Calculated properties

Crystal & Symmetry & Method & Result \\
\hline
Pb2 Te3 Tl2 & R$\bar{3}$m, #166 & r²SCAN & enthalpy of formation -0.44 eV atom⁻¹ \\
Cu8 Os1 Se12 Si3 & P1, #1 & r²SCANh & computed SOC-corrected band gap 0.83 eV; D$_{calc}$ 5.78 g/cc; ΔE vs. competing phases 72 meV atom⁻¹ \\